Simulation summary

* NO on Ir(211): rev-vdW-DF2 d_min(N–Ir), adsorbate N to surface Ir 1.77 Å, r(N–O) within the adsorbate 1.17 Å